Computed values

At the r2SCAN+rVV10 level, the band of the O-H stretch of OH bonded to Si (one mode per cell) at the reacting site after the step O-SiH2I* + H2O → O-SiH2(OH)* + HI (earlier: SiH2I2 binds at O-H and loses I as HI) on SiO2(101) (α-cristobalite, 4.9 single silanols/nm²) (simulation cell of 1.6 nm²) (remark: the product may have lower forms) shows a mean bond length ⟨r⟩ of the stretching bonds of 0.965 angstrom and a longitudinal Cartesian force constant between the bonded atoms of 48.8 eV/Å².
At the r2SCAN+rVV10 level, the band of the Si-H stretch of SiH bonded to three Si (3 modes per cell) at the reacting site after the step N-H* + HfCl4 → N-HfCl3* + HCl on Si(100)-(2×1), with one NH2 and one H on each dimer, and every NH2 on the same side of the row (1.2 nm² cell) (remark: the product may have lower forms) shows a mean bond length ⟨r⟩ of the stretching bonds of 1.490 angstrom and a longitudinal Cartesian force constant between the bonded atoms of 16.2 eV/Å².